Simulation summary

With r2SCAN shifted to the HSE06 gap, we obtain for Na2BaSiO4 (I-42m) an onset of direct absorption at 1 per μm of 6.38 eV, a theoretical onset above band gap of 0.64 eV, an onset of direct absorption at 10 per μm of 6.93 eV, a direct absorption at 589 nm of 0.00 per μm and an efficiency of an ideal solar cell 0.5 μm thick by direct absorption of 0.0 %.

Calculations on triclinic AgKS₂O₇ (P1̄, #2) with r2SCAN shifted to the HSE06 gap yield an onset of direct absorption at 1 per μm of 5.82 eV, a theoretical onset above band gap of 0.86 eV, an onset of direct absorption at 10 per μm of 7.89 eV, a direct absorption at 589 nm of 0.00 per μm and an efficiency of an ideal solar cell 0.5 μm thick by direct absorption of 0.0 %.

With r2SCAN shifted to the HSE06 gap, we obtain for orthorhombic Mo₂SmTlO₈ (Pbcn, #60) (remark: 4f levels left out) an onset of direct absorption at 1 per μm of 4.53 eV, a theoretical onset above band gap of 0.20 eV, an onset of direct absorption at 10 per μm of 4.60 eV, a direct absorption at 589 nm of 0.00 per μm and an efficiency of an ideal solar cell 0.5 μm thick by direct absorption of 0.0 %.

With r2SCAN+rVV10 shifted to the HSE06 gap, we obtain for monoclinic C₁₇H₁₉ClN₂O₃ (C2, #5) an onset of direct absorption at 1 per μm of 3.92 eV, a theoretical onset above band gap of 0.08 eV, an onset of direct absorption at 10 per μm of 3.92 eV, a direct absorption at 589 nm of 0.00 per μm and an efficiency of an ideal solar cell 0.5 μm thick by direct absorption of 0.1 %.

Calculations on rhombohedral Co₂Fe₃NbP₆O₂₄ (R3, #146) with r2SCAN+U shifted to the HSE06 gap yield an onset of direct absorption at 1 per μm of 4.05 eV, a theoretical onset above band gap of 0.35 eV, an onset of direct absorption at 10 per μm of 4.23 eV, a direct absorption at 589 nm of 0.00 per μm and an efficiency of an ideal solar cell 0.5 μm thick by direct absorption of 0.0 %.

With r2SCAN shifted to the HSE06 gap, we obtain for monoclinic AuCa₂Na₃O₆ (C2/m, #12) an onset of direct absorption at 1 per μm of 3.55 eV, a theoretical onset above band gap of 0.26 eV, an onset of direct absorption at 10 per μm of 3.77 eV, a direct absorption at 589 nm of 0.00 per μm and an efficiency of an ideal solar cell 0.5 μm thick by direct absorption of 1.1 %.

Calculations on monoclinic InMnSrCl₅ (C2/c, #15) with r2SCAN+U+rVV10 shifted to the HSE06 gap yield an onset of direct absorption at 1 per μm of 4.65 eV, a theoretical onset above band gap of 0.07 eV, an onset of direct absorption at 10 per μm of 4.86 eV, a direct absorption at 589 nm of 0.00 per μm and an efficiency of an ideal solar cell 0.5 μm thick by direct absorption of 0.0 %.

Calculations on Ba2Sr(BO3)2 (R-3m) with r2SCAN shifted to the HSE06 gap yield an onset of direct absorption at 1 per μm of 6.12 eV, a theoretical onset above band gap of 0.90 eV, an onset of direct absorption at 10 per μm of 6.94 eV, a direct absorption at 589 nm of 0.00 per μm and an efficiency of an ideal solar cell 0.5 μm thick by direct absorption of 0.0 %.

Calculations on monoclinic C₁₄H₁₆N₂O₆S₂ (P2₁/c, #14) with r2SCAN+rVV10 shifted to the HSE06 gap yield an onset of direct absorption at 1 per μm of 3.27 eV, a theoretical onset above band gap of 0.16 eV, an onset of direct absorption at 10 per μm of 4.44 eV, a direct absorption at 589 nm of 0.00 per μm and an efficiency of an ideal solar cell 0.5 μm thick by direct absorption of 0.6 %.

With r2SCAN+U shifted to the HSE06 gap, we obtain for monoclinic Na₄Co₇P₆O₂₄ (Cm, #8) an onset of direct absorption at 1 per μm of 4.93 eV, a theoretical onset above band gap of 0.82 eV, an onset of direct absorption at 10 per μm of 6.24 eV, a direct absorption at 589 nm of 0.00 per μm and an efficiency of an ideal solar cell 0.5 μm thick by direct absorption of 0.0 %.

Calculations on orthorhombic C₅H₂N₄ (Pca2₁, #29) with r2SCAN+rVV10 shifted to the HSE06 gap yield an onset of direct absorption at 1 per μm of 3.41 eV, a theoretical onset above band gap of 0.00 eV, an onset of direct absorption at 10 per μm of 3.50 eV, a direct absorption at 589 nm of 0.00 per μm and an efficiency of an ideal solar cell 0.5 μm thick by direct absorption of 1.6 %.

With r2SCAN+rVV10 shifted to the HSE06 gap, we obtain for monoclinic Zn₂LiCsCl₆ (C2/c, #15) an onset of direct absorption at 1 per μm of 5.69 eV, a theoretical onset above band gap of 0.08 eV, an onset of direct absorption at 10 per μm of 6.49 eV, a direct absorption at 589 nm of 0.00 per μm and an efficiency of an ideal solar cell 0.5 μm thick by direct absorption of 0.0 %.